Simulation summary

GdOCl (space group No. 129), (001) facet, Cl termination above Gd, from the bulk band edges / DFT-r2SCAN / valence band maximum below the vacuum level 7.64 eV
monoclinic ZrO2, Zr-vacancy-assisted migration of Zr-site La, q = -5 / DFT-HSE06 / migration energy barrier along the [0 0 1] direction 2.76 eV / max. E_TS over solute jumps 2.62 eV
CuIrSiS4 (space group No. 74), (110) facet, half a layer of Cu termination above 2 S, from the bulk band edges / DFT-HSE06 / valence band maximum below the vacuum level 6.11 eV
BaTe4O9 (space group C2/c), V on Te's site, site 8f at 0.11 0.17 0.28 / DFT-HSE06 / (+1/0) charge transition level above the VBM 2.01 eV / (+1/0) charge transition level below the CBM 2.29 eV
Y4Co4Ga (space group No. 12), (001) facet, YCo termination above Y / DFT-r2SCAN / displacement of surface cobalt atoms away from the middle of the slab -0.20 Å / displacement of surface yttrium atoms away from the middle of the slab 0.00 Å
Sn2TeSe6 (space group No. 12), Sn-site Fe / r2SCAN+rVV10 with HSE06 band edges (remark: further charges may be stable) / ZPL for capture of a valence-band hole (initial charge state -1) 0.30 eV / lattice relaxation energy for hole capture by the -1 charge state 0.15 eV
FePS (space group No. 14), S-site F / r2SCAN with HSE06 band edges / ZPL energy for electron capture by the +1 charge state 0.65 eV / reorganization energy for electron capture by the q = +1 defect 0.20 eV / average phonon energy ⟨ħω⟩ for electron trapping at a defect of charge +1 41 meV / lower limit on the Huang–Rhys factor for electron capture by a center of charge +1 5.0 / configuration-coordinate crossing-point barrier for electron capture by the +1 charge state 0.24 eV / peak photon energy emitted if electron capture by the +1 charge state is radiative 0.44 eV
Ta2Si (space group I4/mcm), dilute Ga solute / DFT-r2SCAN (remark: it replaces Si) / dissolution energy at saturation 0.33 eV / change in volume on solute incorporation 2.1 Å³ per solute atom
WMoSe4 (space group No. 187), vacant Mo site, growth conditions most conducive to defect formation / r2SCAN+rVV10 with HSE06 band edges / energy of defect formation with the Fermi level at the gap centre 3.35 eV
olivine-type Ca2SiS4, S-site Cl, on the 8d position, fractional coordinates 0.17, 0.54, 0.27 / DFT-HSE06 / (+1/0) charge transition level above the VBM 2.81 eV / (+1/0) charge transition level below the CBM 1.44 eV / (0/−1) charge transition level above the VBM 3.06 eV / (0/−1) charge transition level below the CBM 1.19 eV
TlAlSiO4 (space group Pnma), Tl vacancy / r2SCAN with HSE06 band edges (remark: further charges may be stable) / (0/−1) charge transition level above the VBM 1.29 eV / (0/−1) charge transition level below the CBM 3.53 eV
Ti5O9 (space group P-1), (001) surface, ending in O over Ti2O and O / DFT-r2SCAN / specific surface energy 1.33 J m-2